Computed values

Nb₄SeS (Imma) was studied in rVV10, where its compression modulus equals 77 GPa.
Within PBEsol, AgCu₂Zn₃ (P4/mmm) is found to have a compression modulus of 128 GPa.
Within PET-MAD-S 1.6 (machine-learned potential), Li₂AgAsSe₂S₂ (Fmm2) is found to have a compression modulus of 36 GPa.
BaMg₂Au₃ (P4/mmm) was studied in r2SCAN, where its compression modulus equals 63 GPa.
Within PET-MAD-S 1.6 (machine-learned potential), InAlS2 (I4/mcm) is found to have a compression modulus of 39 GPa.
Sc6Sn2N (Fm-3m) was studied in PBEsol, where its compression modulus equals 87 GPa.
ScHfCo₂ (P4/mmm) was studied in PET-OMat-S (machine-learned potential), where its compression modulus equals 125 GPa.
Within PET-MAD-S 1.6 (machine-learned potential), BaSr₃Au₄Sn₂ (C2) is found to have a compression modulus of 48 GPa.
Within SevenNet-l3i5 (machine-learned potential), Ti₂MoNi (P4/mmm) is found to have a compression modulus of 176 GPa.
Within PET-OMAD-S+D3(BJ) (machine-learned potential), Pb2CdI6 (P-31m) is found to have a compression modulus of 19 GPa.
Within PET-OMAD-S (machine-learned potential), LiAgAl2Se4 (I-4) is found to have a compression modulus of 47 GPa.
Ag₆Ga₄Al₂Se₅S₇ (P1) was studied in PET-OMat-S+D3(BJ) (machine-learned potential), where its compression modulus equals 51 GPa.
Within PET-OMAD-S (machine-learned potential), Au₁₂InSi (R3̄) is found to have a compression modulus of 136 GPa.
Within EAM (force field), FeCoNi₈ (P4/m) is found to have a compression modulus of 172 GPa.
Sr₄Mg₃Zn₂ (C2/m) was studied in PET-OMat-S (machine-learned potential), where its compression modulus equals 20 GPa.
Within PBEsol, Rb₂SrSn₂Se₄ (C2/m) is found to have a compression modulus of 22 GPa.
TiVN (P3m1) was studied in PBEsol, where its compression modulus equals 226 GPa.
B₇N₅P₂ (R3m) was studied in MACE-MPA-0 (machine-learned potential), where its compression modulus equals 302 GPa.
Within PBEsol, RbKSc₂As₂O (I4mm) is found to have a compression modulus of 36 GPa.
CuGa3AsPTe2 (I212121) was studied in PET-MAD-S 1.6+D3(BJ) (machine-learned potential), where its compression modulus equals 62 GPa.
Within PBEsol, YNp3Sb4 (Pm-3m) is found to have a compression modulus of 68 GPa.
Within PBEsol, La₂Hf₂O₅Se₂ (I4/mmm) is found to have a compression modulus of 120 GPa.
CsKTl₂Se₄ (I422) was studied in PET-MAD-S 1.6 (machine-learned potential), where its compression modulus equals 21 GPa.
spinel CdAl2O4 (Fd-3m) was studied in PBEsol, where its compression modulus equals 187 GPa.